First-principles data

According to PBE, Bi2TaNb3Ge4Sb2 [I4mm] (remark: doubtful: it includes the strain energy of another functional's geometry) has an energy of mixing from BiNb2Ge2Sb and BiTa2Ge2Sb in the P4mm structure of -2.758 meV/atom.